CaSnZn2O4 (P2/m)
functional: DFT (r2SCAN)
average nearest-neighbor distance at the 6-coordinate Ca site: 2.394 angstrom